{"formula": "La5Sb4S", "sg": "I4/m", "xc": "r2SCAN+rVV10", "mean atomic volume [Å3/atom]": 33}